DFT results

| formula | space group | method | remark | net magnetic moment [μB/atom] |
|---|---|---|---|---|
| Rh3ZnB | Pm-3m | DFT (r2SCAN) | - | 0.00 |
| Y2NiPt | Fm-3m | DFT (r2SCAN) | - | 0.00 |
| MgCdP2O7 | P2_1/c | hybrid DFT (HSE06) | - | 0.00 |
| CsLiH2 | P4/mmm | DFT (r2SCAN) | - | 0.00 |
| Cu4TiTe4 | P-43m | r²SCAN+rVV10 | - | 0.00 |
| KNa3Ba2O4 | Cmme | DFT (r2SCAN) | - | 0.00 |
| CuBe2O2F | P6_3/mmc | DFT (r2SCAN) | - | 0.00 |
| La2NiCu | Fm-3m | DFT (r2SCAN) | - | 0.00 |
| NaVMoO6 | Cm | r²SCAN+U | - | 0.00 |
| LaNiBi | P4/nmm | r²SCAN+rVV10 | - | 0.00 |
| yttrium oxyhydroxide | Pnma | r²SCAN+rVV10 | - | 0.00 |
| LuZrSb | I4/mmm | DFT (r2SCAN) | the magnetic order is undecided | 0.04 |
| high-temperature tetragonal niobium oxyphosphate | - | DFT-PBEsol | - | 0.00 |
| Na2SnS3 | C2/m | r²SCAN+rVV10 | - | 0.00 |
| Mg4Ga3B6 | R-3m | DFT (r2SCAN) | - | 0.00 |
| HfNF | P2_1/c | DFT (r2SCAN) | - | 0.00 |